Task: estimate the HSE06 with spin-orbit coupling result for MgInAlTe4 in I-4.
Answer: E_g (HSE06+SOC) 1.90 eV, HSE06 valence-band split-off energy 0.870 eV, HSE06 spin-splitting energy ΔE at the VBM 0.000 meV, HSE06 linear spin-splitting constant α_VBM 0.16 eV Å, HSE06 Rashba fraction of the VBM spin texture 0.00 % and fraction of the valence-band-edge spin texture along a single axis (HSE06) 52 %